Computed values

When CdSiAsP (I212121) (wavelength: 1550) is calculated with HSE06, the 1550 nm refractive index calculated with the HSE06 hybrid functional is 3.06 and the HSE06 birefringence at 1550 nm is 0.032.